Q: What does SevenNet-0 (machine-learned potential) give for TiNbO4 [I-4m2]?
A: The mean atomic volume is 13 Å^3/atom.